DFT results

compound, symmetry, functional, volume [Å³ per atom]
Bi24ZrSb7Te48, "Cm, no. 8", r2SCAN+rVV10, 35